Within HSE, a randomly substituted solid solution of Bi2O2.625S0.375 (P21/c, no. 14) (remark: The cell didn't keep the structure that is given, since its atoms moved up to 1.0 Å from their sites, so its values are those of a distorted form) is found to have a bandgap calculated with spin–orbit coupling (SOC) of 2.20 eV.